Calculated properties

[r2SCAN] MgB₄ (No. 62), Cd_B (4-fold site), 1/32 substitution: substitution energy = 5.70 eV
[MACE-MPA-0 (machine-learned potential)] In4NP3 (Pmm2), S substituting for N, 1 in 4: substitution energy = -1.61 eV